DFT results

1. solid Ti(C11H21Si2)2(NH2) (C11H21Si2 has SMILES C[Si](C)(C)c1cc[c-]([Si](C)(C)C)c1), molecular crystal, space group P21/c, Z = 4 in the primitive cell: rev-vdW-DF2 mean bond length ⟨d(Ti–N)⟩ 1.949 Å, mean bond length ⟨d(Ti–C)⟩ 2.381 Å, nearest C–H distance between neighboring molecules 2.62 Å, shortest intermolecular hydrogen–hydrogen contact distance 2.16 Å, shortest intermolecular carbon–carbon contact distance 3.42 Å